We ran mBEEF on the (001) surface of PbS2 (space group Pa-3) (10.3 Å film) (remark: doubtful: it includes the strain energy of another functional's geometry) and found that its surface energy is 0.2 J/m2. We ran rVV10 on a sheet of CaSn2S5 (space group Pmmn) (1 layer) and found that its ionization energy is 6.4 eV.